Calculated properties

formula; symmetry; theory; result
Be3SiS5; C2221; r2SCAN+rVV10; volume 16 A^3/atom
Cu3Ag3PbSn3Si6P12; R3m; DFT (r2SCAN); compression modulus 71 GPa